BaLaReN4 [P21/m] | r2SCAN shifted to the HSE06 gap | refractive index at 589 nm for light polarized along b: 2.44 | n(589 nm) nearly ⊥ ab: 2.44 | n(589 nm) at 5° from the a axis: 2.54